Within HSE06, BaSrMg4N4 in P-3m1 is found to have a calculated electronic band gap of 1.95 eV.

Within r²SCANh, RaCd<sub>30</sub>S<sub>31</sub> in R-3 is found to have a formation energy from the elements of -0.79 eV/atom.

the Li<sub>3</sub>Ti<sub>8</sub>N<sub>12</sub>(010) surface in Cmmm was studied in r²SCAN, where its surface energy per unit area equals 1.05 J/m2.

Within r²SCAN, Ag<sub>5</sub>IF<sub>4</sub> in C2/m is found to have a formation energy from the elements of -0.99 eV/atom.

Within r²SCAN, InPO4 in Imma is found to have a net magnetic moment μ of 0.00 Bohr magnetons per atom.

Within HSE06, LiCuZnAl2Se2S3 in C2221 is found to have a net magnetic moment μ of 0.00 Bohr magnetons per atom.

Within r²SCAN, HfSi5N8 in C2/m is found to have a D<sub>calc</sub> of 4.60 g/cm3, an energy relative to competing phases of 60 meV atom⁻¹ and a cohesive energy per atom of 6.18 eV/atom.

Within r²SCAN, Bi6Al5IrW6O36 in P321 is found to have a volume of 12.4 A^3/atom.

Within r²SCAN, the YZn<sub>2</sub>(010) surface in Imma is found to have a surface energy per unit area of 1.35 J/m2.

lanthanum aluminum oxide (LaAlO<sub>3</sub>) in I4/mcm was studied in r²SCAN, where its calculated electronic band gap equals 4.06 eV. Experiment gives LaAlO3 (perovskite) a band gap of 5.6 eV (d-state bandgap).

Within r²SCAN+rVV10, La<sub>3</sub>Bi<sub>5</sub>O<sub>8</sub>I<sub>4</sub>Cl<sub>4</sub> in Pmm2 is found to have a formation energy from the elements of -2.08 eV/atom.

Within r²SCAN, Ni<sub>16</sub>Ag<sub>3</sub>Sn<sub>3</sub>As<sub>7</sub> in R3m is found to have a D<sub>calc</sub> of 9.12 g/cm3, an energy relative to competing phases of 140 meV atom⁻¹, a cohesive energy per atom of 3.99 eV/atom and an electronic density of states at the Fermi level N(E<sub>F</sub>) of 0.48 per eV per atom.

LiCuZnSnS<sub>4</sub> in I-4 was studied in r²SCAN+rVV10, where its volume equals 20.1 A^3/atom.

Ta7Se2S in Cm was studied in r²SCAN+rVV10, for its lowest face, where its E<sub>surf</sub> equals 0.30 J/m2 and its WF equals 4.09 eV.

Within r²SCAN, Y16CuSi11 in P-4 is found to have a compression modulus of 71 GPa.

Within r²SCAN, the neutral point defect V<sub>Se</sub> in LiSr<sub>3</sub>AlSb<sub>2</sub>Se<sub>2</sub> in P2<sub>1</sub>/c (Se-rich chemical potentials) is found to have a formation energy E<sub>f</sub> of 5.16 eV.

The (100) surface of Ga4Al2O9 in C2/m was studied in r²SCAN, where its ionization potential (IP) equals 7.16 eV.

Within r²SCAN+U, Cu<sub>2</sub>Ni<sub>2</sub>Mo<sub>3</sub>O<sub>12</sub> in Pnma is found to have a calculated minimum vertical gap between the valence and conduction bands of 0.52 eV.

Within r²SCAN, the Ta<sub>3</sub>Pt<sub>2</sub>(110) surface in I4/mmm is found to have a surface energy per unit area of 2.25 J/m2.

The point defect H<sub>i</sub> in W<sub>31</sub>N<sub>48</sub> in Amm2 was studied in r²SCAN, where its binding energy of a single interstitial H atom equals 1.04 eV, its V(host + one H atom) − V(host) equals 0.9 Å^3 and its H-induced change in net cell magnetic moment (one atom added) equals -0.68 μB.

CsBa<sub>20</sub>O<sub>20</sub> in Cmmm was studied in r²SCAN+rVV10, where its compression modulus equals 40 GPa.

Within r²SCAN, Ti<sub>3</sub>Pt<sub>2</sub>C<sub>2</sub> in R-3m is found to have a net magnetic moment μ of 0.00 Bohr magnetons per atom.

Within r²SCAN, C1b MnCoSb is found to have a volume of 16.7 A^3/atom.

Within HSE06, Sn2NbO4 in P42/m is found to have a calculated minimum vertical gap between the valence and conduction bands of 1.87 eV.